crystal & symmetry & system & theory & remark & surface energy γ [J/m2] \\
\hline
AuSeO$_{3}$ & P$\bar{1}$, #2 & (0 1 0) slab & r2SCAN+rVV10 & - & 0.2 \\
BaSn$_{3}$S$_{4}$ & P2$_{1}$/c, #14 & (2 1 0) slab & r2SCAN+rVV10 & - & 0.4 \\
tetragonal ErB₂C₂ & P4/mbm & (112) facet & DFT-r2SCAN & - & 1.9 \\
Zn$_{3}$Al$_{2}$S$_{6}$ & R3, #146 & (10$\bar{1}$0) slab & r2SCAN+rVV10 & - & 0.8 \\
MoRh2 & Pnma & (103) surface & DFT-r2SCAN & - & 2.7 \\
Cs$_{2}$HgTe & Fm$\bar{3}$m, #225 & (1 1 0) slab & r2SCAN+rVV10 & - & 0.3 \\
HgZnTeS & R3m, #160 & (01$\bar{1}$8) slab & DFT-r2SCAN & - & 0.1 \\
Bi$_{3}$ScSe$_{6}$ & P2$_{1}$/m, #11 & (1 0 $\bar{2}$) slab & r2SCAN+rVV10 & - & 0.3 \\
Sn2TeS & P21/m & (001) surface & r2SCAN+rVV10 & - & 0.2 \\
HfTeO$_{5}$ & C2/c, #15 & (1 1 0) slab & r2SCAN+rVV10 & may be polar & 1.6 \\
PbIn$_{2}$O$_{5}$ & Cmcm, #63 & (1 0 0) slab & DFT-r2SCAN & - & 0.8 \\
Al$_{5}$P$_{3}$Se$_{3}$ & Cm, #8 & (1 1 0) slab & DFT-r2SCAN & may be polar & 0.9 \\
SrRh$_{6}$Si$_{4}$ & P$\bar{6}$m2, #187 & (10$\bar{1}$2) slab & DFT-r2SCAN & - & 2.0 \\
Na3SbO4 & P2/c & (010) surface & r2SCAN+rVV10 & - & 0.8 \\
TiMoN2 & Pmmn & (101) surface & DFT-r2SCAN & - & 2.5 \\
VPtAl & P63/mmc & (0001) surface & DFT-r2SCAN & - & 1.6 \\
PtPb$_{2}$ & I4/mcm, #140 & (1 1 0) slab & DFT-r2SCAN & - & 0.4 \\
Hf2Zn3 & Cmcm & (131) surface & DFT-r2SCAN & - & 1.7 \\
DyNiZn & P$\bar{6}$2m, #189 & (11$\bar{2}$0) slab, no spin & DFT-r2SCAN & - & 1.4 \\
Mg$_{2}$CdZn$_{2}$S$_{5}$ & I$\bar{4}$m2, #119 & (1 0 1) slab & DFT-r2SCAN & - & 0.7 \\
Sc$_{6}$Ni$_{5}$ & Immm, #71 & (1 0 0) slab, no spin & DFT-r2SCAN & - & 1.4 \\
Hf2RuAl3 & P63/mmc & (11-20) surface & DFT-r2SCAN & - & 2.0 \\
AuTl$_{8}$ & I4/mmm, #139 & (3 0 1) slab & DFT-PBEsol & - & 0.3 \\
η-Fe$_{2}$C & - & (1 1 1) slab & DFT-r2SCAN & - & 2.0 \\